crystal & symmetry & method & result \\
\hline
orthorhombic RhNiAgTi$_3$ & Amm2 & BEEF-vdW & ΔH$_f$ -0.26 eV atom⁻¹ \\
orthorhombic Ga$_2$AlSb$_3$ & F222 & hybrid DFT (HSE06) & calculated band gap 0.00 eV \\